DFT results

* a-Al<sub>2</sub>O<sub>3</sub> with a surface OH coverage of 7.2 per nm², reaction O-[C6H15Si]* + MoCl5 → O-MoCl4* + [C6H15Si]Cl at a full inhibitor layer of butyl(dimethylamino)dimethylsilane (bound by SiMe2(nBu)(NMe2) + H* → SiC6H15* + C2H7N; 2.7 per nm²), A = 1.11 nm² per cell: optB88-vdW//r²SCAN+rVV10 (remark: not checked against measurements; an unconfirmed saddle; one patch of a glass that a learned potential made; the slab has a lower form) transition-state energy relative to the separated reactants 1.01 eV, activation barrier from the adsorbed state 1.84 eV